DFT results

TiVO4 (Pc), +3% biaxial strain in the (010) plane, other dimensions held
functional: DFT (PBEsol)
remark: doubtful
strain energy E_s: 22.04 meV atom⁻¹

spinel CdAl2O4 (Fd-3m), +0.8% uniaxial strain along [001]
functional: MACE-MPA-0 (machine-learned potential)
strain energy E_s: 0.185 meV atom⁻¹
uniaxial stress (+ tensile, − compressive): 0.685 GPa

tungsten triselenide (WSe3) (P-421m), +1.6% biaxial strain in the (001) plane, other dimensions held
functional: MACE-MPA-0+D3(BJ) (machine-learned potential)
remark: doubtful: it relaxed to a cell whose proportions differ from the given one's by over 8%
strain energy E_s: 1.779 meV atom⁻¹
mean in-plane normal stress in the tension-positive convention: 0.566 GPa

8H-SiC (P63mc), +3% biaxial strain in the (0001) plane
functional: Tersoff (force field)
strain energy E_s: 32.35 meV atom⁻¹
mean in-plane normal stress in the tension-positive convention: 15.77 GPa

trigonal barium disilicide (P-3m1), -3% biaxial strain in the (0001) plane
functional: PET-MAD-S 1.6 (machine-learned potential)
strain energy E_s: 15.65 meV atom⁻¹
mean in-plane normal stress in the tension-positive convention: -3.675 GPa

Ba2SnTiO6 (P4/mmm), -3% biaxial strain in the (001) plane
functional: PET-MAD-S 1.6 (machine-learned potential)
strain energy E_s: 27.01 meV atom⁻¹
mean in-plane normal stress in the tension-positive convention: -11.37 GPa

K2BiCPO7 (P21/m), +4.5% uniaxial strain along [100], other dimensions held
functional: PET-MAD-S 1.6 (machine-learned potential)
strain energy E_s: 5.157 meV atom⁻¹
uniaxial stress (+ tensile, − compressive): 2.067 GPa

GaSc3O6 (R3), +0.5% biaxial strain in the (0001) plane
functional: optB88-vdW
strain energy E_s: 0.737 meV atom⁻¹
mean in-plane normal stress in the tension-positive convention: 1.826 GPa

C3Si2 (R3m), +0.5% biaxial strain in the (0001) plane
functional: MEAM (force field)
strain energy E_s: 0.672 meV atom⁻¹
mean in-plane normal stress in the tension-positive convention: 2.454 GPa

Ti4HfCN4 (R3m), -2.25% biaxial strain in the (0001) plane
functional: PET-OMAD-S (machine-learned potential)
strain energy E_s: 14.53 meV atom⁻¹
mean in-plane normal stress in the tension-positive convention: -10.93 GPa

Hf2W2C3 (R-3m), +0.5% uniaxial strain along [0001]
functional: PET-OMat-S (machine-learned potential)
strain energy E_s: 0.266 meV atom⁻¹
uniaxial stress (+ tensile, − compressive): 1.402 GPa

BiVS4 (P2/m), -0.75% uniaxial strain along [010]
functional: PBE+D3(BJ)
strain energy E_s: 0.414 meV atom⁻¹
uniaxial stress (+ tensile, − compressive): -0.778 GPa

K4ZnBiAs (R3m), -1% biaxial strain in the (10-10) plane
functional: PET-OMAD-S (machine-learned potential)
strain energy E_s: 0.708 meV atom⁻¹
mean in-plane normal stress in the tension-positive convention: -0.295 GPa

LiC (Immm), +2.4% biaxial strain in the (001) plane
functional: PBE+D3
strain energy E_s: 4.908 meV atom⁻¹
mean in-plane normal stress in the tension-positive convention: 2.862 GPa

ordered Mg0.5Zn0.5O (P3m1), -0.8% uniaxial strain along [0001]
functional: DFT (PBE)
strain energy E_s: 0.323 meV atom⁻¹
uniaxial stress (+ tensile, − compressive): -0.904 GPa

ordered Sn0.2Si0.8C (I-4m2), -1.5% biaxial strain in the (100) plane
functional: PET-OMAD-S (machine-learned potential)
strain energy E_s: 7.834 meV atom⁻¹
mean in-plane normal stress in the tension-positive convention: -7.443 GPa